crystal; system; method; remark; energy cost of desorption [eV]
otherwise clean InP(110) surface; reaction Al(CH3)2* → AlCH3* + CH3(g) (desorption of a radical) at a surface P atom, 1.47 nm² surface cell; rev-vdW-DF2//r²SCAN+rVV10; not checked against measurements; 2.78